Calculated properties

| compound | case | theory | remark | solute segregation energy from its most stable site in bulk Ir to the most favourable segregation site (negative for exothermic segregation) [eV] |
|---|---|---|---|---|
| Ru solute at the Ir Σ5(210)[001] STGB (fcc) | 1.21 solute atoms/nm² | RPBE | the same calculation in r2SCAN missed its lab check; the solute's site lies off the boundary plane | -0.01 |